Computed values

Calculations on the (110) surface of Sc4Zr5 (space group I4/mmm) (6.7 Å film) with r2SCAN yield a work function Φ of 3.28 eV. Calculations on Mg7Sc7P2Se12 (space group P1) (far pair) with mBEEF yield an average DOS within approximately ±0.4 eV of the Fermi level of 0.482 states/eV per atom. With PBEsol, we obtain for a neutral O interstitial in Pt3Ni5GeSi3 (space group Pm) (24-atom cell, from the pure elements) a ΔE_f of 0.85 eV. With r2SCAN, we obtain for the point defect Ga_Sn (next to 4 Si) in Sn3Ge3Si2 (space group Pmm2) (substitution level 1/12) a length of lattice vector a of 4.122 Å, a b of 4.208 Å, a unit cell dimension c of 12.00 Å, a ⟨d_NN⟩ (dopant site, 4-fold coordination) of 2.432 Å and a ΔV_atom/V_atom of -1.613 %. Calculations on Si substituting for O in Mg2GeO4 (space group Fd-3m) (1 in 32) with rVV10 (remark: doubtful) yield a calculated largest energy gap near the Fermi level of 1.528 eV. In the lab, Mg2GeO4 (spinel, Fd-3m) shows an optical gap of 5.1 eV (film, spectroscopic ellipsometry). With HSE06, we obtain for Ag4Pt4Sc3Y (space group Cm) an average DOS within approximately ±0.4 eV of the Fermi level of 0.414 states/eV per atom and a mixing energy relative to YPtAg and ScPtAg in the Cmcm structure of 11.52 meV atom⁻¹. With LDA, we obtain for the point defect V_N[0] (next to 1 Nb and 3 Ta) in NbTa3C2N2 (space group P3m1) (cell size N_atoms = 32) an average DOS within approximately ±0.4 eV of the Fermi level of 0.505 states/eV per atom. Calculations on the point defect Cd_Ga (4-fold site) in Ga2Au2Y (space group Cmme) (substitution level 1/12) with PBEsol yield an average DOS within approximately ±0.4 eV of the Fermi level of 0.456 states/eV per atom.